Simulation summary

We ran EAM (force field) on hexagonal Pt$_{2}$AuCu intermetallic [P6$_{3}$/mmc, hexagonal] and found that its softest optical mode frequency at q = 0 (negative if unstable) is 24.94 cm⁻¹.

We ran r²SCAN on a Ga-on-In substitution in tetragonal Mg$_{2}$TiRh$_{4}$In intermetallic [P4/mmm, tetragonal] (1 in 4) and found that its energy of substitution is -0.45 eV.